First-principles data

tetragonal BaIn<sub>6</sub>Sn<sub>2</sub> [P4/mmm]; r²SCAN; 450 nm reflectance: 73 %; 550 nm reflectance: 76 %; 633 nm reflectance: 76 %; 650 nm reflectance: 75 %
tetragonal CaPdRhSn<sub>2</sub> [P4/nmm]; r²SCAN; 450 nm reflectance: 48 %; 550 nm reflectance: 64 %; 633 nm reflectance: 63 %; 650 nm reflectance: 63 %
CaNiZnGe2 [I-4m2]; r²SCAN; 450 nm reflectance: 52 %; 550 nm reflectance: 40 %; 633 nm reflectance: 36 %; 650 nm reflectance: 36 %
triclinic Ag<sub>6</sub>Al<sub>5</sub> [P1]; r²SCAN; 450 nm reflectance: 70 %; 550 nm reflectance: 75 %; 633 nm reflectance: 78 %; 650 nm reflectance: 78 %
tetragonal Al<sub>3</sub>CuMn<sub>2</sub> [P4/mmm]; r²SCAN; 450 nm reflectance: 54 %; 550 nm reflectance: 54 %; 633 nm reflectance: 56 %; 650 nm reflectance: 57 %
Ca3PtGa3Sn2 [P-62m]; r²SCAN; 450 nm reflectance: 52 %; 550 nm reflectance: 61 %; 633 nm reflectance: 57 %; 650 nm reflectance: 58 %
Co3Rh4 [I4/mmm]; r²SCAN; 450 nm reflectance: 66 %; 550 nm reflectance: 68 %; 633 nm reflectance: 70 %; 650 nm reflectance: 71 %
tetragonal AgSi<sub>2</sub>SrZn [I-4m2]; r²SCAN; 450 nm reflectance: 45 %; 550 nm reflectance: 44 %; 633 nm reflectance: 43 %; 650 nm reflectance: 43 %
Cu3Zn2Ga [Cmmm]; r²SCAN; 450 nm reflectance: 59 %; 550 nm reflectance: 57 %; 633 nm reflectance: 60 %; 650 nm reflectance: 62 %
monoclinic AlNiZr<sub>2</sub> [P2<sub>1</sub>/m]; r²SCAN; 450 nm reflectance: 51 %; 550 nm reflectance: 50 %; 633 nm reflectance: 52 %; 650 nm reflectance: 52 %
monoclinic ordered RhSn<sub>0.5</sub>Si<sub>0.5</sub> [P2<sub>1</sub>/c]; r²SCAN; 450 nm reflectance: 46 %; 550 nm reflectance: 47 %; 633 nm reflectance: 47 %; 650 nm reflectance: 47 %
tetragonal In<sub>5</sub>Mg<sub>8</sub>Zn [I-4]; r²SCAN; 450 nm reflectance: 85 %; 550 nm reflectance: 84 %; 633 nm reflectance: 84 %; 650 nm reflectance: 84 %
orthorhombic Ca<sub>2</sub>Ge<sub>2</sub>In<sub>3</sub> [Cmmm]; r²SCAN; 450 nm reflectance: 57 %; 550 nm reflectance: 66 %; 633 nm reflectance: 70 %; 650 nm reflectance: 70 %
tetragonal ScZnZr [I4mm]; r²SCAN; 450 nm reflectance: 57 %; 550 nm reflectance: 55 %; 633 nm reflectance: 56 %; 650 nm reflectance: 55 %
skutterudite CoP<sub>3</sub>; r²SCAN; 450 nm reflectance: 49 %; 550 nm reflectance: 47 %; 633 nm reflectance: 45 %; 650 nm reflectance: 44 %
Y2Rh12Si7 [P-3]; r²SCAN; 450 nm reflectance: 53 %; 550 nm reflectance: 57 %; 633 nm reflectance: 59 %; 650 nm reflectance: 58 %
tetragonal La<sub>2</sub>PdPt<sub>3</sub>Zn<sub>4</sub> [P-4m2]; r²SCAN; 450 nm reflectance: 47 %; 550 nm reflectance: 47 %; 633 nm reflectance: 58 %; 650 nm reflectance: 60 %
orthorhombic NbRu<sub>2</sub>V<sub>3</sub> [Cmmm]; r²SCAN; 450 nm reflectance: 63 %; 550 nm reflectance: 63 %; 633 nm reflectance: 64 %; 650 nm reflectance: 64 %
tetragonal Bi<sub>2</sub>CCa<sub>2</sub>Sc<sub>2</sub> [I4/mmm]; r²SCAN; 450 nm reflectance: 39 %; 550 nm reflectance: 42 %; 633 nm reflectance: 37 %; 650 nm reflectance: 37 %
tetragonal Ag<sub>4</sub>O<sub>4</sub>S [I-42m]; r²SCAN; 450 nm reflectance: 15 %; 550 nm reflectance: 24 %; 633 nm reflectance: 41 %; 650 nm reflectance: 42 %
Hf3Rh2C2 [I4/mmm]; r²SCAN; 450 nm reflectance: 40 %; 550 nm reflectance: 46 %; 633 nm reflectance: 47 %; 650 nm reflectance: 46 %
monoclinic AuNiZn [Cm]; r²SCAN; 450 nm reflectance: 55 %; 550 nm reflectance: 55 %; 633 nm reflectance: 59 %; 650 nm reflectance: 60 %
orthorhombic AgAu<sub>2</sub>InMg<sub>2</sub>Y<sub>3</sub> [Amm2]; r²SCAN; 450 nm reflectance: 53 %; 550 nm reflectance: 58 %; 633 nm reflectance: 61 %; 650 nm reflectance: 61 %
monoclinic As<sub>2</sub>GeS<sub>3</sub>Sc<sub>6</sub> [C2/m]; r²SCAN; 450 nm reflectance: 34 %; 550 nm reflectance: 36 %; 633 nm reflectance: 36 %; 650 nm reflectance: 35 %